Compound; Space group; Functional; Unscreened free-electron (Drude) plasma energy [eV]; Lowest principal unscreened plasma frequency [eV]; Lowest-energy plasmon [eV]; Solar energy absorption of an opaque layer [%]; VLT (10 nm film) [%]; Width of the hyperbolic frequency range [eV]
SrLaCuSi₃; Fmmm, orthorhombic; r2SCAN; 2.93; 2.08; 13.57; 55; 27; 0.00